Computed values

rhombohedral GdCuO₂ (R3̄m) by DFT-r2SCAN -> electric field gradient V_zz at Gd 25.0 ×10²¹ V/m², η of the EFG at Gd 0.00, magnitude of C_Q(Gd) 767 MHz, highest zero-field quadrupole resonance frequency of the Gd nuclei 384 MHz, electric field gradient V_zz at Cu -9.08 ×10²¹ V/m², η of the EFG at Cu 0.00
monoclinic Sr₃In₂Ga₂ (C2/m) by DFT-r2SCAN -> electric field gradient V_zz at In -12.3 ×10²¹ V/m², η of the EFG at In 0.92, magnitude of C_Q(In) 229 MHz, highest zero-field quadrupole resonance frequency of the In nuclei 35.4 MHz, electric field gradient V_zz at Ga 4.30 ×10²¹ V/m², η of the EFG at Ga 0.49
triclinic C₇H₁₀FO₇PS (P1̄) by r2SCAN+rVV10 -> electric field gradient V_zz at P -3.95 ×10²¹ V/m², η of the EFG at P 0.85, electric field gradient V_zz at S 2.50 ×10²¹ V/m², η of the EFG at S 0.79, magnitude of C_Q(S) 4.19 MHz, highest zero-field quadrupole resonance frequency of the S nuclei 2.30 MHz
Pd2AgSb2 (C2/m) by DFT-r2SCAN -> electric field gradient V_zz at Pd 2.36 ×10²¹ V/m², η of the EFG at Pd 0.69, magnitude of C_Q(Pd) 37.6 MHz, highest zero-field quadrupole resonance frequency of the Pd nuclei 10.5 MHz, electric field gradient V_zz at Ag 5.92 ×10²¹ V/m², η of the EFG at Ag 0.81
tetragonal RhPd₂Cu₅ (I4/mmm) by DFT-r2SCAN -> electric field gradient V_zz at Rh -0.50 ×10²¹ V/m², η of the EFG at Rh 0.00, electric field gradient V_zz at Pd 0.22 ×10²¹ V/m², η of the EFG at Pd 0.00, magnitude of C_Q(Pd) 3.57 MHz, highest zero-field quadrupole resonance frequency of the Pd nuclei 1.07 MHz
orthorhombic MnSn₂TeO₈ (Cmmm) by r2SCAN+U -> electric field gradient V_zz at Te 11.6 ×10²¹ V/m², η of the EFG at Te 0.16
monoclinic Ti₂Mo₆Al (C2/m) by DFT-r2SCAN -> electric field gradient V_zz at Ti -2.19 ×10²¹ V/m², η of the EFG at Ti 0.60, magnitude of C_Q(Ti) 13.1 MHz, highest zero-field quadrupole resonance frequency of the Ti nuclei 2.69 MHz, electric field gradient V_zz at Al 0.28 ×10²¹ V/m², η of the EFG at Al 0.98
tetragonal Mg₄ZrZn₅ (P4/mmm) by DFT-r2SCAN -> electric field gradient V_zz at Zr 4.48 ×10²¹ V/m², η of the EFG at Zr 0.00, magnitude of C_Q(Zr) 19.0 MHz, highest zero-field quadrupole resonance frequency of the Zr nuclei 5.71 MHz
orthorhombic LiCoFeO₄ (Imma) by r2SCAN+U -> electric field gradient V_zz at Li 0.023 ×10²¹ V/m², η of the EFG at Li 0.28, magnitude of C_Q(Li) 0.022 MHz, highest zero-field quadrupole resonance frequency of the Li nuclei 0.011 MHz, electric field gradient V_zz at Co 1.02 ×10²¹ V/m², η of the EFG at Co 0.82
monoclinic La₂Cu₇Zn₃ (P2/m) by DFT-r2SCAN -> electric field gradient V_zz at La 7.58 ×10²¹ V/m², η of the EFG at La 0.15, magnitude of C_Q(La) 37.8 MHz, highest zero-field quadrupole resonance frequency of the La nuclei 8.08 MHz
Ni5Cr(PO4)6 (R3) by r2SCAN+U -> electric field gradient V_zz at Cr -6.43 ×10²¹ V/m², η of the EFG at Cr 0.00, magnitude of C_Q(Cr) 23.3 MHz, highest zero-field quadrupole resonance frequency of the Cr nuclei 11.7 MHz
orthorhombic La₃CoCu₂ (Pnma) by DFT-r2SCAN -> electric field gradient V_zz at Co 3.65 ×10²¹ V/m², η of the EFG at Co 0.67, magnitude of C_Q(Co) 37.0 MHz, highest zero-field quadrupole resonance frequency of the Co nuclei 7.56 MHz
trigonal CaAl₂Ge₂ (P3̄m1) by DFT-r2SCAN -> electric field gradient V_zz at Ca -0.10 ×10²¹ V/m², η of the EFG at Ca 0.00, magnitude of C_Q(Ca) 0.096 MHz, highest zero-field quadrupole resonance frequency of the Ca nuclei 0.021 MHz, electric field gradient V_zz at Al 0.30 ×10²¹ V/m², η of the EFG at Al 0.00
monoclinic Rb₂Pm₂US₆ (C2/m) by r2SCAN+rVV10 -> electric field gradient V_zz at Rb -4.78 ×10²¹ V/m², η of the EFG at Rb 0.15, magnitude of C_Q(Rb) 15.4 MHz, highest zero-field quadrupole resonance frequency of the Rb nuclei 7.74 MHz
tetragonal SrLaPt (P4/mmm) by DFT-r2SCAN -> electric field gradient V_zz at Sr -10.5 ×10²¹ V/m², η of the EFG at Sr 0.00, magnitude of C_Q(Sr) 77.4 MHz, highest zero-field quadrupole resonance frequency of the Sr nuclei 12.9 MHz, electric field gradient V_zz at La 8.52 ×10²¹ V/m², η of the EFG at La 0.00
Zr4GaSnN2 (P-6m2) by DFT-r2SCAN -> electric field gradient V_zz at Ga -16.0 ×10²¹ V/m², η of the EFG at Ga 0.00, magnitude of C_Q(Ga) 66.0 MHz, highest zero-field quadrupole resonance frequency of the Ga nuclei 33.0 MHz, electric field gradient V_zz at Sn -27.7 ×10²¹ V/m², η of the EFG at Sn 0.00
orthorhombic Y₂Zn₂Sn (Cmmm) by DFT-r2SCAN -> electric field gradient V_zz at Y -0.82 ×10²¹ V/m², η of the EFG at Y 0.28, electric field gradient V_zz at Zn -4.58 ×10²¹ V/m², η of the EFG at Zn 0.41, magnitude of C_Q(Zn) 13.5 MHz, highest zero-field quadrupole resonance frequency of the Zn nuclei 3.93 MHz
monoclinic Ba₂Pt₂Sb (C2/c) by r2SCAN+rVV10 -> electric field gradient V_zz at Ba 11.3 ×10²¹ V/m², η of the EFG at Ba 0.99, magnitude of C_Q(Ba) 64.4 MHz, highest zero-field quadrupole resonance frequency of the Ba nuclei 37.1 MHz, electric field gradient V_zz at Sb 18.1 ×10²¹ V/m², η of the EFG at Sb 0.60
monoclinic Ba₅SnTe₆ (C2/m) by r2SCAN+rVV10 -> electric field gradient V_zz at Sn -0.128 ×10²¹ V/m², η of the EFG at Sn 0.25
Sc2ZrZnN (P4/mmm) by DFT-r2SCAN -> electric field gradient V_zz at Sc -7.41 ×10²¹ V/m², η of the EFG at Sc 0.32, magnitude of C_Q(Sc) 39.4 MHz, highest zero-field quadrupole resonance frequency of the Sc nuclei 8.36 MHz, electric field gradient V_zz at Zr -16.5 ×10²¹ V/m², η of the EFG at Zr 0.00
monoclinic SiHTe (C2/m) by r2SCAN+rVV10 -> electric field gradient V_zz at Te -59.1 ×10²¹ V/m², η of the EFG at Te 0.45
Sr2Ca3Sb3 (P63/mcm) by r2SCAN+rVV10 -> electric field gradient V_zz at Sr 1.75 ×10²¹ V/m², η of the EFG at Sr 0.00, magnitude of C_Q(Sr) 12.9 MHz, highest zero-field quadrupole resonance frequency of the Sr nuclei 2.15 MHz, electric field gradient V_zz at Ca -3.11 ×10²¹ V/m², η of the EFG at Ca 0.64
ZrTeSeS (P21/m) by r2SCAN+rVV10 -> electric field gradient V_zz at Zr 2.90 ×10²¹ V/m², η of the EFG at Zr 0.68, magnitude of C_Q(Zr) 12.3 MHz, highest zero-field quadrupole resonance frequency of the Zr nuclei 3.44 MHz, electric field gradient V_zz at Te 80.0 ×10²¹ V/m², η of the EFG at Te 0.03
LiTlSnTe2 (C2/m) by r2SCAN+rVV10 -> electric field gradient V_zz at Li 0.035 ×10²¹ V/m², η of the EFG at Li 0.41, magnitude of C_Q(Li) 0.034 MHz, highest zero-field quadrupole resonance frequency of the Li nuclei 0.017 MHz, electric field gradient V_zz at Tl 6.80 ×10²¹ V/m², η of the EFG at Tl 0.83